Calculated properties

| crystal | symmetry | theory | result |
|---|---|---|---|
| Bi3Sb5 | R3m | PBEsol | lattice constant a 8.817 Å; cell length c 11.34 Å; volumetric mass density 8.062 g/cm^3; average nearest-neighbor distance ⟨dNN⟩ 2.961 Å; smallest first-neighbour distance of antimony 2.927 Å; first-shell Sb bond distance (max.) 3.435 Å |
| tetragonal AlGeO8SiTa | I-4m2, #119 | SCAN | calculated band gap 4.25 eV |